{"compound": "Ba2CaBi2", "space_group": "Cmc21", "system": "bismuth self-interstitial (Bi_i)", "method": "r2SCAN+rVV10, against HSE06's band edges", "donor depth below Ec [eV]": 0.70, "acceptor level above the VBM [eV]": 0.66, "deepest defect energy level (above the VBM or below the CBM, whichever is closer) [eV]": 0.66}
{"compound": "Hf3TiO8", "space_group": "I-42m", "system": "polonium substitutional on titanium (PoTi)", "method": "r2SCAN, against HSE06's band edges", "donor depth below Ec [eV]": 3.50, "deepest defect energy level (above the VBM or below the CBM, whichever is closer) [eV]": 1.66, "defect-related photoluminescence (PL) peak energy [eV]": 2.66, "classical barrier for nonradiative carrier capture [eV]": 2.10}